Simulation summary

PBE+U run on Eu₂Tb₃BSi₃ (#193) finished: cell volume per atom = 24 A^3/atom
r²SCAN run on shcherbinaite (V₂O₅) finished: orientationally averaged effective hole mass (harmonic average) = 2.529 m₀
HSEsol run on TiHf₃Ca₄O₁₁ (#6), in the unit cell of Sr₄Hf₃TiO₁₁ finished: computed VBM–CBM gap = 0.8 eV
HSE06 run on Al₂Ga₃In₂Sb₇ (#160) finished: computed minimum direct band gap = 0.543 eV
HSE06+D3 run on Ga₆TeSe₂S₃ (#156), uniaxially strained by +0.5% along [11̄00] finished: computed VBM–CBM gap = 0.8 eV
PET-OMAD-S (machine-learned potential) run on Ag₂BaSiSe₂Te₂ (#42) (remark: without LO-TO splitting) finished: ω_max(Γ) = 402 1/cm
GW (G0W0 from r2SCAN) run on Sn₃ZnO₄ (#99) finished: computed VBM–CBM gap = 1.1 eV
r²SCAN run on MgTl2HfTe4 (P42/mcm) finished: cell volume per atom = 33 A^3/atom
HSE06 run on PbSb (#160) finished: computed VBM–CBM gap = 0.0 eV; vs experiment: PbSb (phase not stated): band gap 0 eV (a metal, no gap)
HSE06 run on CdRhSr₂N (#123), uniaxially strained by -2% along [001] finished: density of states within about 0.2 eV of the Fermi energy = 0.255 states/eV per atom
EAM (force field) run on AuPd₂Pt (#123), biaxial ε∥ = +1%, (001) plane finished: E_strained − E_unstrained = 1.540 meV/atom, average in-plane stress (tensile positive) = 1.576 GPa
r²SCAN run on Al₄InRh₅ (#123) finished: cell volume per atom = 14 A^3/atom